Simulation summary

We ran DFT-PBEsol on monoclinic gadolinium orthosilicate and found that its max. atomic spin moment ms is 6.872 μ_B. When the TiPtGa(11-20) surface (P63/mmc, no. 194) (8.7 Å film) is calculated with DFT (r2SCAN), the calculated band gap is 0.00 eV. We ran BEEF-vdW on a (110) film of LaCu2 (about 13 Å thick, with Ag for the outermost Cu) and found that its mean density of states in a window of roughly ±0.2 eV centred on EF is 0.712 states/eV per atom. We ran hybrid DFT (HSE06) on BaPbVO4 (Cmcm) (remark: doubtful: it includes the strain energy of another functional's geometry) and found that its formation enthalpy is -2.20 eV/atom. We ran DFT (LDA) on Sc2Ti2Ni7Pd5 (I-42m) (remark: doubtful: it includes the strain energy of another functional's geometry) and found that its mixing enthalpy with respect to P4/mmm ScTiPd6 and P4/mmm ScTiNi6 is 54.19 meV atom⁻¹. We ran r2SCAN+rVV10 on the neutral point defect Se_Pb (next to 4 S and 2 Se) in Pb4S3Se (Fmm2, no. 42) (32-atom cell, from the pure elements) (remark: doubtful: it includes the strain energy of another functional's geometry) and found that its energy of formation is 2.87 eV. When Cs2SrZn2Se4 (C2/m, no. 12) is calculated with HSE12s, the calculated minimum direct band gap is 2.837 eV. We ran DFT-PBEsol on the Ta5WRu4(101) surface (P4/mmm, no. 123) (9.4 Å film) and found that its WF is 4.43 eV.